DFT results

At the rev-vdW-DF2 level, a parallel bilayer of CdI2-type ZnCl2 on GaS in AbbA CaB stacking (stacking order: bottom → top, anions: uppercase, in-plane lattices: strained to match) (remark: not checked against measurements) shows an E − E(AbbA BcA) of 0.51 meV per unit cell, an interlayer spacing d (between the facing atomic planes) of 3.122 Å, a potential step (top vacuum minus bottom vacuum) of 85.3 mV, a rigid-layer shear mode frequency of 16.2 1/cm and a LB mode frequency (rigid-layer approximation) of 32.6 1/cm. At the r2SCAN+rVV10 level, a bilayer of HfSSe (Se-Hf-S from the bottom) on GaSe with its upper layer shifted 1/6 of the cell's long diagonal from AbbA AbC stacking (sites lettered bottom to top, anions in capitals, strained to a common lattice, AbbA BcA at 1/3) (remark: not checked against measurements) shows an E − E(AbbA BcA) of 44.62 meV per unit cell, an interlayer spacing d (between the facing atomic planes) of 3.570 Å and a potential step (top vacuum minus bottom vacuum) of -17.0 mV. At the LDA level, a parallel bilayer of CdI2-type ZnBr2 on GaSe midway between AbbA BcA and AbbA CaB stacking (stacking order: bottom → top, anions: uppercase, in-plane lattices: strained to match) (remark: not checked against measurements) shows an E − E(AbbA BcA) of 12.93 meV per unit cell, an interlayer spacing d (between the facing atomic planes) of 3.262 Å and a potential step (top vacuum minus bottom vacuum) of 85.3 mV.